Simulation summary

ZrTiFe2Ir2Ga2 (P-4m2) was studied in HLE17, where its density of states within about 0.2 eV of the Fermi level equals 0.154 states/eV per atom. Zr$_{3}$Ga$_{4}$ (Immm) (+1% equibiaxial strain in (001), other strain components zero) was studied in DFT-PBEsol, where its density of states within about 0.2 eV of the Fermi level equals 0.483 states/eV per atom, its energy relative to the unstrained cell equals 2.842 meV/atom and its mean in-plane stress, positive in tension equals 2.722 GPa. ZnPbSi$_{4}$N$_{2}$ (P$\bar{6}$m2) (keeping the ZnPbGe$_{4}$N$_{2}$ lattice) was studied in rev-vdW-DF2, where its density of states within about 0.2 eV of the Fermi level equals 0.324 states/eV per atom. MnNiSi (P6$_{3}$/mmc) (at p = 6 GPa) was studied in hybrid DFT (HSE06), where its density of states within about 0.2 eV of the Fermi level equals 0.246 states/eV per atom, its spin polarisation near the Fermi level equals -26.32 % and its largest spin moment on one atom equals 3.974 μB.